DFT results

Sc2Cu2Al in Immm by PET-OMat-S (machine-learned potential) -> ΔEf -0.37 eV/atom
LuBiC3N6 in R3 by MACE-MPA-0 (machine-learned potential) -> ΔEf -0.39 eV/atom
TaPtNi2 in P4/mmm by DFT-PBEsol -> ΔEf -0.39 eV/atom
Li4B4TeSSe6 in P1 by PET-OMAD-S (machine-learned potential) -> ΔEf -0.55 eV/atom
NiRu7 in Fm-3m by vdW-DF (remark: doubtful: it includes the strain energy of another functional's geometry) -> ΔEf 0.18 eV/atom
BaMgCo5P2 in P4/mmm by MACE-MPA-0 (machine-learned potential) -> ΔEf -0.37 eV/atom
Mn3Co5Pt2 in P3m1 by PET-OMat-S (machine-learned potential) -> ΔEf 0.06 eV/atom
ZrSiSe4 in I41/amd by DFT-HSE06 -> ΔEf -0.89 eV/atom
Rh3In4 in R-3m by mBEEF -> ΔEf -0.47 eV/atom
Pd3Cu2 in R-3m by PET-OMAD-S (machine-learned potential) -> ΔEf -0.03 eV/atom
AgInSe2 in Fd-3m by DFT-r2SCAN -> ΔEf -0.46 eV/atom [experiment: AgInSe2 (I-42d): formation enthalpy -241.8 kJ/mol]
Zr3Ta3Ir2 in Pmm2 by r2SCAN+SOC (remark: doubtful: it includes the strain energy of another functional's geometry) -> ΔEf -0.48 eV/atom
TiCuB in Cmcm by RPA@r2SCAN -> ΔEf -0.59 eV/atom
BaPdF5 in Immm by DFT (LDA) (remark: doubtful: it includes the strain energy of another functional's geometry) -> ΔEf -2.64 eV/atom
BaMgAg2V2O8 in P-3 by SCAN (remark: doubtful: it includes the strain energy of another functional's geometry) -> ΔEf -2.41 eV/atom
CaMg2As2O8 in R-3 by DFT-HSE06 -> ΔEf -2.15 eV/atom
Cs4Pd2Te3Se in Cmc21, Cm order with 50% unlike pairs by optPBE-vdW (remark: doubtful: it includes the strain energy of another functional's geometry) -> ΔEf -0.88 eV/atom
Ag2InSbSe4 in Aem2 by DFT-PBEsol -> ΔEf -0.19 eV/atom
MnFe3Co2Pt4 in Pmm2 by optB86b-vdW (remark: doubtful: it includes the strain energy of another functional's geometry) -> ΔEf -0.06 eV/atom
CsMnVCl6 in P312 by MACE-MPA-0 (machine-learned potential) -> ΔEf -1.54 eV/atom
Sn2Cd4Se3Te3 in Cm by DFT-HSE06 -> ΔEf -0.44 eV/atom
CdPtF6 in P-31c by DFT-HSE06 (remark: doubtful: it includes the strain energy of another functional's geometry) -> ΔEf -1.82 eV/atom
Al3Cu4 in I4/mmm by MS-B86bl -> ΔEf -0.20 eV/atom
NbRe3S4Se4 in P-6m2 by r2SCAN+D3(BJ) -> ΔEf -0.48 eV/atom
CoCuBi3 in P63mc by SCAN+rVV10 (remark: doubtful: it includes the strain energy of another functional's geometry) -> ΔEf 0.29 eV/atom
Cr4Mg in I4/m by OFR2 -> ΔEf 0.37 eV/atom
Co4In3Sn2Sb in P3m1 by DFT-r2SCAN -> ΔEf 0.15 eV/atom
WMo2SiN2 in P4mm by DFT-PBEsol -> ΔEf -0.26 eV/atom
Ta2Cu3 in I4/mmm by DFT-HSE06 (remark: doubtful: it includes the strain energy of another functional's geometry) -> ΔEf 0.19 eV/atom
V2CrRh9 in P4/mmm by DFT-PBEsol -> ΔEf -0.30 eV/atom
TaHf6 in I4/mmm by DFT-PBEsol -> ΔEf 0.12 eV/atom
Ti2Mg5 in R-3m by DFT-PBEsol -> ΔEf 0.07 eV/atom